DFT results

Crystal	Theory	Remark	Bond strength (BDE, 0 K) [eV]
gas-phase dissociation SiMe2(NH2) → SiMe2 + NH2	ωB97M-V//ωB97X-D3(BJ)	not checked against measurements	3.33
gas-phase dissociation ZnEt2(OMe2) → ZnEt(OMe2) + C2H5	r2SCAN-D4//ωB97X-D3(BJ)	not checked against measurements	2.64
splitting of a free ReO2(NH2) molecule into neutral ReO(NH2) and O fragments	B2GP-PLYP-D3(BJ)//ωB97X-D3(BJ)	not checked against measurements	7.45
splitting of a free SiCl2(OH)2 molecule into neutral SiCl(OH)2 and Cl fragments	r2SCAN-D4//ωB97X-D3(BJ)	not checked against measurements	4.79